Calculated properties

CaCu2Ge [P63/mmc], neutral B interstitial, 32-atom cell | LDA | density of states within about 0.4 eV of the Fermi level 0.358 states/eV per atom
IrNiCu2Al4 [Cmm2], neutral Ir vacancy, 32-atom cell, from the pure elements | MS-PBEl (remark: doubtful: it includes the strain energy of another functional's geometry) | formation energy 2.99 eV
ScIrCoIn [F-43m], neutral Sc-on-In antisite, 32-atom cell, from the pure elements | r2SCAN | formation energy -1.00 eV
Pb6S5Te [#10] | r2SCAN | formation energy -0.64 eV per atom
Mg2SnGeN4 [#31], Mg-site In (In_Mg), on 1 of 8 sublattice sites | r2SCAN | lattice constant a 6.623 Å | lattice constant b 5.873 Å | lattice constant c 5.371 Å | mean distance from the doped site to its 4 nearest neighbours 2.158 Å | change in volume per atom 2.471 %
InGa3AsSb3 [#8], neutral missing Sb atom (V_Sb) (next to 5 Ga and 2 Sb), 32-atom supercell, referenced to the pure elements | r2SCAN+SOC (remark: doubtful: it includes the strain energy of another functional's geometry) | formation energy 0.33 eV
Ti2As [P31m], Nb substituting for Ti (12-fold site), 1 in 18 | OFR2 | density of states within about 0.4 eV of the Fermi level 0.925 states/eV per atom
In8Se [#139], (110) face, film thickness 16.0 Å | r2SCAN+SOC | density of states within about 0.2 eV of the Fermi level 0.365 states/eV per atom
Ca2Pd2TeSeO12 [#5] | PBEsol | calculated band gap 1.79 eV
Ag8Ga2Sb [#12] | MACE-MPA-0 (machine-learned potential) | elastic Debye temperature 165.6 K
RbSO4F [P-1], Cl substituting for O (site 4 of 4), 1 in 16 | PBEsol | net spin moment of the cell 1 μB | largest spin moment on one atom 0.464 μB
Rh5Al [#123] | r2SCAN+SOC | density of states within about 0.2 eV of the Fermi level 1.062 states/eV per atom
H8CdCuO4Cl4 [#2], neutral interstitial Cd (Cd_i), calculated in a cell of 36 atoms | PBEsol | net spin moment of the cell 0.000 μB | largest spin moment on one atom 0.000 μB
MgTiFe4 [#216], Mg-site Ag (Ag_Mg), on 1 of 4 sublattice sites | r2SCAN (remark: doubtful) | substitution energy 0.26 eV
BaLaO [#129], neutral La antisite on the Ba site (La_Ba), 24-atom supercell, referenced to the pure elements | PBEsol (remark: doubtful: it relaxed to a cell whose proportions differ from the given one's by over 8%) | formation energy 0.75 eV
MgZr12Al3 [#123], Al-site Ge (Ge_Al) (site 1 of 2), on 1 of 6 sublattice sites | PET-OMat-S (machine-learned potential) | substitution energy -0.25 eV
YScIn2N4 [#119], (100) face, film thickness 11.8 Å | HSE06 | calculated band gap 1.79 eV
LaFeIrSi2 [#119], (100) face, film thickness 12.2 Å | BLYP (remark: doubtful) | work function 3.20 eV
FeCo3Pt4 [#139], Co-site Cu (Cu_Co) (next to 4 Co and 8 Pt), on 1 of 12 sublattice sites | r2SCAN (remark: doubtful: it includes the strain energy of another functional's geometry) | substitution energy 0.09 eV
RuPt [#166], (11-20) face, film thickness 8.1 Å | PBEsol | density of states within about 0.2 eV of the Fermi level 1.592 states/eV per atom
YSc4AlN6 [Pm], Sn substituting for Sc (site 4 of 4), 1 in 16 | PBEsol (remark: doubtful: it relaxed to a cell whose proportions differ from the given one's by over 8%) | calculated widest gap near the Fermi level 0.353 eV | calculated gap between filled and empty levels 0.000 eV
TaCuGe [#62], (001) face, film thickness 11.1 Å | HSE06 (remark: doubtful: it includes the strain energy of another functional's geometry) | surface energy 2.11 J/m²
ScSiTe3 [#162] | PET-OMat-S+D3(BJ) (machine-learned potential) | volume 28.8 Å³ per atom
VFe2Pt2, slab model of the (001) surface, thickness ≈ 8 Å, indexed as {110} in the underlying tetragonal cell, Ir substituted for the outermost Pt | LDA (remark: doubtful) | density of states within about 0.2 eV of the Fermi level 1.334 states/eV per atom | spin polarisation near the Fermi level -25.66 % | largest spin moment on one atom 2.439 μB